DFT results

Ni3SO6 (R3) by MACE-MPA-0 (machine-learned potential) (remark: not the ground state) -> mean atomic volume 9.4 Å³ per atom
Sn2InTaO6 (P4/mmm) by DFT (PBE) -> unit cell dimension a 4.108 angstrom, cell parameter along the c axis 8.334 angstrom, theoretical density 7.429 g/cm3, avg. NN distance r_NN 2.166 angstrom
orthorhombic TiNiSi (Pnma), +2% biaxial strain in the (001) plane by DFT (PBE) -> maximum first-shell bond length around nickel 2.971 angstrom, ε_zz (z normal to the (001) plane) -1.326 %
ordered SnS0.25Se0.75 (Pm), +2% uniaxial deformation along [001] by rev-vdW-DF2 -> energy difference ΔE with respect to the unstrained lattice 1.484 meV per atom, applied uniaxial stress (σ > 0 for tension) 0.884 GPa
zinc-blende ZnS (F-43m), -2% uniaxial strain along [111] by DFT (PBEsol) -> lowest zone-centre optic mode frequency (negative when imaginary) 283.5 cm^-1, ⟨ε_∞⟩ 6.068, isotropically averaged refractive index n(λ → ∞) 2.463, extraordinary minus ordinary refractive index -0.026; vs lab value: unstrained ZnS (cubic, F-43m): electronic permittivity 5.1 (298 K), refractive index 2.36 (polycrystal, at 600 nm, CVD, hot isostatically pressed, multispectral grade); unstrained ZnS (wurtzite, P63mc): size of the birefringence 0.004 (single crystal, at 1400 nm)
NiSnO2Cl2, sheet, -0.75% uniaxial strain along a shortest lattice vector by rSCAN -> largest atomic spin magnetic moment 1.604 μB
WCo2 (I4/mmm) by DFT (PBEsol) -> mean atomic volume 12.0 Å³ per atom
willemite-II Si3N4 by BLYP -> G_VRH 153.2 GPa, polycrystalline Young's modulus (Hill) 376.6 GPa, total-energy difference E − E_P63/m 106.8 meV per atom; vs lab value: Si3N4 (hexagonal): Young's modulus 304 GPa; Si3N4 (phase not stated): shear modulus 120 GPa (cutting-tool ceramic)
Fe2CoNi2 (I4mm) by DFT (PBEsol) (remark: doubtful) -> net magnetic moment μ 1.51 μB/atom
cubic SrSnO3 by GW (G0W0 from PBE) -> calculated band gap 3.02 eV; vs lab value: SrSnO3 (Pnma): band gap 4.16 eV
WMoC (P3m1) by DFT (PBEsol) -> average DOS within approximately ±0.2 eV of the Fermi level 0.462 states/eV per atom, mean carrier speed at the Fermi energy 6.597 10⁵ m/s
NbSiC2 (R3m) by MACE-MPA-0 (machine-learned potential) -> bulk modulus B_0 157 GPa
IrCuAl2 (P4/mmm), -3% biaxial strain in the (100) plane by PET-OMat-S (machine-learned potential) (remark: without LO-TO splitting) -> highest optical phonon frequency at Γ 358 cm^-1
SrHfBi2Sb4 (P4/mmm), biaxial ε_∥ = +3%, (001) plane by DFT (PBE) (remark: doubtful) -> density of states at the Fermi level 0.542 states/eV per atom
Mo6AgS8 (R-3), -0.75% uniaxial strain along [1-100] by DFT (PBE) -> energy difference ΔE with respect to the unstrained lattice 0.255 meV per atom, applied uniaxial stress (σ > 0 for tension) -0.520 GPa
TiSi2O6 (C222), at p = 4 GPa by HSE03 -> calculated smallest direct gap 5.769 eV
ZnGaAlO4 (Imma), biaxial ε_∥ = +1.2%, (001) plane by SevenNet-l3i5 (machine-learned potential) -> mean atomic volume 10.4 Å³ per atom
ordered W0.25Mo0.75S2 (P-6m2) by DFT (PBE) -> directional harmonic mean hole mass ⟨1/m_h*⟩⁻¹ 0.787 m_0
Rb3Sb2Cl9 (P321) by DFT-LDA (remark: without LO-TO splitting) -> highest optical phonon frequency at Γ 310 cm^-1
wurtzite AlSb, +1.5% [11-20]/[0001] shear strain by DFT (PBEsol) -> calculated smallest direct gap 0.873 eV; vs lab value: unstrained AlSb (phase not stated): smallest direct gap 2.3 eV (298 K, at zone centre)
hawleyite (CdS) by PBE0 -> calculated band gap 2.52 eV; vs lab value: band gap 2.42 eV (sphalerite, 298 K)
Sn3SSeTe (I4mm) by RPBE -> formation energy -0.38 eV per atom
Ta3Co8Al (R3m), at p = 10 GPa by DFT (PBE) -> net magnetic moment μ 0.21 μB/atom
RuIrO4 (Cmmm), (010) plane strained biaxially by -2.4%, remaining dimensions unchanged by DFT (r2SCAN) -> calculated band gap 0.00 eV